DFT (r2SCAN) predicts that AuSi (Pnma) has an average volume per atom of 18.8 A^3/atom.